First-principles data

According to TASK, an In vacancy near the interface of amorphous Al2O3 on bixbyite In2O3(001) (3.7 Å into the bixbyite In2O3 from interface 1) (remark: one site in one model; a metastable level in HSE06; the same calculation in HSE06 missed its lab check) has an ε(0/-1) relative to the valence band maximum of bixbyite In2O3 of 1.37 eV, an ε(-1/-2) relative to the valence band maximum of bixbyite In2O3 of 0.76 eV and an ε(-2/-3) relative to the valence band maximum of bixbyite In2O3 of 1.14 eV.